DFT results

compound & system & functional & ionization potential (IP) [eV] \\
\hline
ordered CdBr$_{1.5}$Cl$_{0.5}$ & 2D form & PBE0@PBE & 8.5 \\